Computed values

Formula; Space group; Case; Method; net spin moment [Bohr magnetons per atom]
monoclinic TiVO₄(010) surface; #11; 5.5 Å thin film; HISS; 0.17